Computed values

With PBEsol, we obtain for the (010) KAuCl2 surface (C2/m, #12) (14.8 Å film) a surface energy γ of 0.10 J m-2.
With MS-B86bl, we obtain for the (10-10) MgZrSb2 surface (P-3m1, #164) (7.1 Å film) (remark: doubtful: it includes the strain energy of another functional's geometry) a surface energy γ of 0.77 J m-2.
With PBEsol, we obtain for the (110) Fe5CoPt4 surface (Pmmm, #47) (6.5 Å film) a surface energy γ of 2.15 J m-2.
With PBEsol, we obtain for the (100) BaCaSb surface (P4/nmm, #129) (12.3 Å film) a surface energy γ of 0.50 J m-2.
With r²SCAN+rVV10, we obtain for the (100) surface of NiS2 (Pnnm) (13.6 Å film) a surface energy γ of 0.88 J m-2.
Calculations on the (100) LaAu2GaSn surface (P4/nmm, #129) (4.5 Å film) with PBEsol yield a surface energy γ of 1.01 J m-2.
With PBEsol, we obtain for the (11-20) wurtsalt ZnZrN2 surface (8.2 Å film) a surface energy γ of 1.59 J m-2.
Calculations on the (110) Mg4In3 surface (Immm, #71) (7.8 Å film) with MACE-MPA-0 (machine-learned potential) yield a surface energy γ of 0.43 J m-2.
Calculations on the (11-20) surface of BaVF6 (R-3m) (11.1 Å film) with r²SCAN+rVV10 (remark: doubtful: it includes the strain energy of another functional's geometry) yield a surface energy γ of 0.35 J m-2.
Calculations on the (100) Hf2Zr2CN surface (Cmmm, #65) (7.5 Å film) with GAM (remark: doubtful: it includes the strain energy of another functional's geometry) yield a surface energy γ of 2.30 J m-2.
Calculations on the (010) surface of Fe2Pt2PdNi (Cm) (5.7 Å film) with r2SCAN yield a surface energy γ of 2.15 J m-2.
With r2SCAN, we obtain for the (010) Ag2PdF4 surface (P21/c, #14) (4.4 Å film) (remark: doubtful: it includes the strain energy of another functional's geometry) a surface energy γ of 0.36 J m-2.